Simulation summary

compound	space group	system	method	remark	result
CH3CCH on η2-CuAl(001), Al/Cu termination, axes chosen so that b < c < a	-	-	rev-vdW-DF2	this method missed its lab check	adsorption energy E_ads (negative = bound) -1.94 eV; formation energy ΔE_f with respect to gaseous CH4 and H2 2.89 eV
MoC	P-6m2	Zn migration by the vacancy mechanism, on Mo's site, paired with a vacancy of Mo	RPBE on r²SCAN geometries	not checked against measurements; activation energies built on it missed their lab check	activation energy for migration within the (001) plane 2.72 eV; E_m (3D), upper bound 3.47 eV; energy of the highest solute–vacancy exchange transition state above the lowest-energy solute–vacancy pair 1.27 eV